DFT results

Ta3VW2N6 (space group Pmm2), +3% biaxial strain in the (001) plane; PET-OMAD-S (machine-learned potential); volume 10.6 Å³/atom
ordered Sn0.5Ge0.5Se (space group R-3m); PBE+D2; volume 23.8 Å³/atom
TaNb5C2N4 (space group C2/m), -1.6% (010) biaxial strain; PET-OMAD-S (machine-learned potential); energy relative to the unstrained cell 8.495 meV/atom; mean in-plane stress, positive in tension -8.055 GPa
C3GeSi6 (space group R3m); DFT-PBEsol; density 3.329 g/cm³; mean distance to the nearest neighbour 1.963 Å; lattice constant a 3.316 Å; lattice constant c 43.56 Å; mean distance from the C site to its 4 nearest neighbours 1.977 Å